DFT results

compound  space group  case  method  remark  result
MgZn7Se2Te6  Cm  Cu substituting for Zn (site 6 of 7), 1 in 14  DFT (r2SCAN)  -  lattice parameter a 14.12 Å; unit-cell edge length b 4.255 Å; c-axis lattice parameter 14.79 Å; average nearest-neighbor distance at the 4-coordinate dopant site 2.518 Å; volume change per atom -0.854 %
SrIrPdGa2  P4/nmm, no. 129  (100) surface, 6.5-Å-thick slab  DFT (LDA)  doubtful  D(E) averaged from about 0.2 eV below to about 0.2 eV above EF 0.601 states/eV per atom
ordered Mg0.2Zn0.8Se  I-4, no. 82  (100) surface, 18.0-Å-thick slab  DFT (LDA)  -  conduction band minimum below the vacuum level 4.86 eV
TaNi4Cu  F-43m  neutral C interstitial, 24-atom cell  OFR2  -  D(E) averaged from about 0.4 eV below to about 0.4 eV above EF 0.687 states/eV per atom
Ba5Ga2Al3Sn  P-6m2  Cd substituting for Ga, 12.5% Cd  r2SCAN+SOC  doubtful  D(E) averaged from about 0.4 eV below to about 0.4 eV above EF 0.337 states/eV per atom
SrPt3P  C2/m, no. 12  neutral Ar at an interstitial site, simulation box of 30 atoms  DFT-PBEsol  -  D(E) averaged from about 0.4 eV below to about 0.4 eV above EF 0.339 states/eV per atom
Al3NiPt  P3m1, no. 156  -  DFT (LDA)  doubtful: it includes the strain energy of another functional's geometry  alloy formation enthalpy from the P-3m1 parent compounds Al3Ni2 and Al3Pt2 15.92 meV/atom
SrPdSe2  Cmcm, no. 63  -  DFT (r2SCAN)  -  lattice parameter a 7.037 Å; unit-cell edge length b 10.36 Å; c-axis lattice parameter 5.768 Å; ρ 5.561 g/cc; mean NN distance 2.643 Å; average distance between Pd and its 4 nearest neighbours 2.492 Å
La2PtAl  R3m  -  DFT (r2SCAN)  -  lattice parameter a 4.575 Å; c-axis lattice parameter 16.87 Å
ordered Si0.5Sn0.5  I2_13, no. 199  (001) surface, H-passivated thin film, t = 3.6 Å  HSEsol  -  IP 5.11 eV
Sr4Bi2Sb  I-42d, no. 122  substitutional Sn on the Sb site, 1 in every 4 substituted  DFT-PBEsol  -  D(E) averaged from about 0.4 eV below to about 0.4 eV above EF 0.641 states/eV per atom
Ba2Mg4InGa3  P-4m2, no. 115  substitutional Ge on the In site, 1 in every 4 substituted  DFT (r2SCAN)  -  D(E) averaged from about 0.4 eV below to about 0.4 eV above EF 0.588 states/eV per atom
Pt4Cu2Al9  P3m1, no. 156  substitutional In on the Al site (site 6 of 9), 1 in every 27 substituted  r2SCAN+SOC  -  D(E) averaged from about 0.4 eV below to about 0.4 eV above EF 0.185 states/eV per atom
AgBO2  I-42d, no. 122  (110) surface, 8.2-Å-thick slab  DFT (LDA)  doubtful: it includes the strain energy of another functional's geometry  γ_surf 0.79 J m-2
RuIr3  P63/mmc  (10-11) surface, 9.6 Å film  DFT (r2SCAN)  -  mean NN distance 2.610 Å; distance between the top and bottom atomic planes of the slab 8.766 Å; shortest interatomic distance 2.533 Å
tetragonal antiperovskite Li2HOCl  -  neutral vacant H site, simulation box of 40 atoms  r2SCAN+D4  -  calculated largest energy gap near the Fermi level 4.019 eV; calculated occupied-unoccupied gap 2.026 eV